DFT results

the (101) NdCo2As2 surface (I4/mmm) (3.7 Å film) was studied in PBEsol, where its DOS near E_F (about ±0.2 eV) equals 1.450 states/eV per atom, its spin polarisation near the Fermi level equals -5.77 % and its largest on-site spin moment equals 3.044 μB.